Computed values

Crystal, Symmetry, System, Theory, Remark, Quadrupolar coupling constant of ⁹¹Zr [MHz], Atomic spin population (Voronoi partitioning) [electrons]
m-ZrO₂, -, "Sr-vacancy pair (Sr_Zr–V_O), charge +1, spin 1/2, on the O site with 3 Zr at a mean 2.09 Å, about C1 symmetry, nucleus: Zr with 7 O at 2.04 to 2.19 Å, 2.17 Å from the atom with the most spin", PBEsol on HSE06 geometries, this charge is never the stable one, -23.1, -0.011
ordered Hf₀.₅Zr₀.₅O₂, No. 7, "Al-Si pair (Al_Hf–Si_Hf), polar orthorhombic phase, Hf and Zr in alternate (001) planes, charge 0, spin 1/2, about C1 symmetry, nucleus: Zr with 7 O at 2.02 to 2.37 Å, 2.15 Å from the atom with the most spin", PBEsol on HSE06 geometries, "a lower, rearranged state exists", 33.4, -0.007